When Nb$_4$Co$_5$NiAl$_2$ [Amm2, no. 38] is calculated with DFT-HSE06, the calculated band gap is 0.00 eV. We ran DFT-r2SCAN on the (11-20) surface of AgCl [R3m] (10.4 Å film) and found that its electron affinity is 4.77 eV. Experimentally, AgCl (Fm-3m) has an electron affinity of 3 eV. We ran DFT-PBEsol on neutral germanium on the tin site (site 2 of 3) in Sn$_3$Ge$_2$ [I$\bar{4}$m2, no. 119] (30-atom host supercell, Sn-rich regime) and found that its defect formation energy is -0.02 eV. We ran DFT-PBEsol on a neutral vacancy on the manganese sublattice in Mg$_3$MnN$_3$ [P3, no. 143] (42-atom supercell, elemental reference states) (remark: doubtful) and found that its defect formation energy is 3.30 eV. We ran PET-OMat-S+D3(BJ) (machine-learned potential) on SiS$_2$ [C2/c, no. 15] and found that its arithmetic mean of the Voigt and Reuss shear moduli is 12.08 GPa, its VRH-averaged elastic modulus E is 29.62 GPa and its Voigt-Reuss-Hill Poisson ratio ν$_{VRH}$ is 0.226. When a (101) film of Mg2Pt4Pd2B (about 9 Å thick ({111} on the underlying cubic axes), with Ag for the outermost Mg) is calculated with DFT-HSE06 (remark: doubtful), the density of states within about 0.2 eV of the Fermi energy is 0.324 states/eV per atom. When a (010) slab of TaNiP [Pnma, no. 62] (5.3 Å thick) is calculated with DFT-r2SCAN, the density of states within about 0.2 eV of the Fermi energy is 0.770 states/eV per atom. We ran DFT-PBEsol on a (100) film of CaPtAl (about 7 Å thick, with Ga for the outermost Al) and found that its density of states within about 0.2 eV of the Fermi energy is 0.437 states/eV per atom. We ran PET-OMat-S (machine-learned potential) on manganese at the rhodium position in IrRh$_2$Pt [P4/mmm, no. 123] (1 out of 16) and found that its ΔE$_{sub}$ is -0.64 eV. When a (001) thin film of HfCrP (ca. 8 Å thick, outermost hafnium exchanged for zirconium) is calculated with mBEEF, the calculated band gap is 0.00 eV. We ran DFT-r2SCAN on Cu substituting for Si in Mn5Si3-type Zr5Si3 [P63/mcm] (1 in 12) and found that its density of states within about 0.4 eV of the Fermi energy is 0.547 states/eV per atom. When a (100) slab of BaSr$_2$Zn$_4$ [Immm, no. 71] (6.6 Å thick) is calculated with DFT-PBEsol, the E$_{vac}$ − E$_F$ is 2.99 eV. When scandium at the yttrium position in CaYRh$_4$Ge$_4$ [P4/mmm, no. 123] (1 out of 4) is calculated with DFT-r2SCAN, the ΔE$_{sub}$ is 0.78 eV. We ran TM on a neutral vacancy on the germanium sublattice (next to 2 Ge, 2 Ir and 4 Ni) in IrNiGe$_2$ [Pmc2$_1$, no. 26] (32-atom supercell, elemental reference states) (remark: doubtful: it includes the strain energy of another functional's geometry) and found that its defect formation energy is 3.44 eV. We ran DFT-HSE06 on the (10-10) surface of Ti6In2O [P-3m1] (5.1 Å film) and found that its E$_{vac}$ − E$_F$ is 4.04 eV. We ran DFT-PBEsol on a (100) slab of Fe$_2$PdNi [I4/mmm, no. 139] (5.4 Å thick) and found that its density of states within about 0.2 eV of the Fermi energy is 0.947 states/eV per atom, its spin polarisation of the electronic states near the Fermi level is -63.74 % and its maximum site-projected spin moment is 3.087 μB. We ran DFT-PBEsol on CaIrSn$_3$ [I4mm, no. 107] and found that its volume per atom is 24.7 A^3/atom. When a (001) film of Pt6Cu5Sb (about 12 Å thick (on the ordered crystal's own axes), with Ni for the outermost Cu) is calculated with SOGGA, the E$_{vac}$ − E$_F$ is 5.30 eV. When a neutral vacancy on the germanium sublattice (site 4 of 4) in Rh$_3$IrGe$_4$ [Pm, no. 6] (32-atom supercell, elemental reference states) is calculated with vdW-DF-cx (remark: doubtful: it includes the strain energy of another functional's geometry), the defect formation energy is 3.49 eV. When a free-standing 2D crystal of AlSe [P6$_3$mc, no. 186] (1-layer-thick film) is calculated with BLYP+D3(BJ), the ionization potential (IP) is 5.45 eV. We ran SevenNet-0 (machine-learned potential) on Rb2SrSnTe4 [I-42m] and found that its volume per atom is 40.3 A^3/atom. When rhombohedral KNaLiAu3P2 [R3m, no. 160] is calculated with AM05 (remark: doubtful: the cell and its end members may not have kept one structure), the formation energy referenced to the R$\bar{3}$m phases of KNa$_2$Au$_3$P$_2$ and KLi$_2$Au$_3$P$_2$ is 4.675 meV/atom. We ran DFT (LDA) on selenium at the silicon position in Zn$_2$SiO$_4$ phase II (1 out of 6) (remark: doubtful: it includes the strain energy of another functional's geometry) and found that its ΔE$_{sub}$ is 8.34 eV. We ran DFT-r2SCAN on yttrium at the indium position (site 2 of 2) in bixbyite In$_2$O$_3$ [Ia$\bar{3}$, no. 206] (1 out of 16) and found that its ΔE$_{sub}$ is -4.79 eV. When a (001) slab of MnAl$_2$Ge [Cmcm, no. 63] (15.7 Å thick) is calculated with DFT-HSE06, the magnetic moment is 0.52 μB/atom. We ran DFT-HSE06 on the (100) surface of Sr2Ga3 [Fdd2] (7.8 Å film) and found that its E$_{vac}$ − E$_F$ is 2.55 eV. We ran DFT-PBEsol on a (11$\bar{2}$0) slab of KCrO$_2$ [P6$_3$/mmc, no. 194] (7.6 Å thick) (remark: not the ground state) and found that its electron affinity is 1.33 eV. We ran DFT-HSE06 on a (100) thin film of AgZn$_2$GaS$_4$ (~11 Å slab cut parallel to {110} of the tetragonal parent structure, with O occupying the outermost S sites) and found that its calculated band gap is 3.07 eV. When bismuth at the palladium position in L12 FePd$_3$ (1 out of 24) is calculated with DFT-PBEsol, the ΔE$_{sub}$ is 0.49 eV. When LaRhAsF [P4/nmm] is calculated with DFT-PBEsol, the volume per atom is 17.3 A^3/atom. We ran HSEsol on Co$_5$GaB$_2$ [Immm, no. 71] (remark: doubtful: it relaxed to a cell whose proportions differ from the given one's by over 8%) and found that its calculated band gap is 0.00 eV. When bromine at the sulfur position in 2H-SnS$_2$ [P$\bar{3}$m1, no. 164] (1 out of 18) is calculated with DFT (LDA) (remark: doubtful: it includes the strain energy of another functional's geometry), the ΔE$_{sub}$ is -0.15 eV.